clean diamond(001)-2×1, neutral N atom on C's site, 1.01 nm² cell
functional: r2SCAN+rVV10
remark: a carrier lies partly on the slab's underside; includes a rearrangement of the surface; its electronic state is in doubt; the reference's carrier lies at the surface, so it depends on that one's depth
Bader charge of the N atom (in the ninth atomic layer): -0.90 e